Computed values

Formula & Symmetry & Theory & Direct-transition absorption onset at α = 1 × 10⁴ cm⁻¹ [eV] & Calculated absorption onset relative to the band gap [eV] & Direct-transition absorption onset at α = 10 × 10⁴ cm⁻¹ [eV] & α$_{dir}$(589 nm) [per μm] & Limiting efficiency of a 0.5-micrometre-thick solar cell based on the direct absorption spectrum [%] \\
\hline
C$_{24}$H$_{20}$Cd$_2$Cl$_2$N$_{12}$O$_2$ & P-1, no. 2 & r2SCAN+rVV10 shifted to the HSE06 gap & 2.81 & 0.00 & 3.47 & 0.00 & 6.8 \\
LuAlO$_3$ & Imma, no. 74 & r2SCAN shifted to the HSE06 gap & 6.83 & 0.54 & 7.61 & 0.00 & 0.0 \\
CdSn$_2$O$_2$Br$_2$ & C2/m, no. 12 & r2SCAN+rVV10 shifted to the HSE06 gap & 2.89 & 0.11 & 3.73 & 0.00 & 5.3 \\
SrBiO$_2$Cl & Cmcm, no. 63 & r2SCAN shifted to the HSE06 gap+SOC & 4.59 & 0.38 & 4.81 & 0.00 & 0.0 \\
Fe(CO$_3$)(O$_2$) & P1, no. 1 & r2SCAN+U+rVV10 shifted to the HSE06 gap & 2.99 & 0.03 & 3.45 & 0.00 & 4.4 \\
Sr$_2$SnS$_4$ & Pnma, no. 62 & r2SCAN+rVV10 shifted to the HSE06 gap & 3.59 & 0.04 & 3.94 & 0.00 & 0.9 \\
Fr$_2$NaTiF$_6$ & C2/m, no. 12 & r2SCAN+U shifted to the HSE06 gap & 7.82 & 4.60 & 8.08 & 0.00 & 0.2 \\
chekhovichite (Bi$_2$Te$_2$O$_5$(TeO$_3$)$_2$) & - & r2SCAN shifted to the HSE06 gap & 4.17 & 0.11 & 4.45 & 0.00 & 0.0 \\
C$_{11}$H$_{24}$BrNO$_2$ & P-1, no. 2 & r2SCAN+rVV10 shifted to the HSE06 gap & 5.84 & 0.03 & 5.94 & 0.00 & 0.0 \\
LiPa$_2$UO$_8$ & F222, no. 22 & r2SCAN shifted to the HSE06 gap & 3.12 & 0.14 & 5.28 & 0.00 & 2.8 \\
C$_{14}$H$_{15}$BrO & P2$_1$, no. 4 & r2SCAN+rVV10 shifted to the HSE06 gap & 4.28 & 0.03 & 4.47 & 0.00 & 0.0 \\
Cs$_4$H$_2$IBr & P2/m, no. 10 & r2SCAN+rVV10 shifted to the HSE06 gap & 4.16 & 0.22 & 4.52 & 0.00 & 0.0 \\
Y3NbO7 & C2221 & r2SCAN shifted to the HSE06 gap & 4.78 & 0.37 & 5.25 & 0.00 & 0.0 \\
RbH$_2$PO$_2$ & Pnma, no. 62 & r2SCAN shifted to the HSE06 gap & 6.99 & 0.21 & 7.46 & 0.00 & 0.0 \\
C16H15NO5 & P21 & r2SCAN+rVV10 shifted to the HSE06 gap & 4.22 & 0.03 & 4.26 & 0.00 & 0.0 \\
C6H11NO2 & P-1 & r2SCAN+rVV10 shifted to the HSE06 gap & 6.81 & 0.22 & 7.52 & 0.00 & 0.0 \\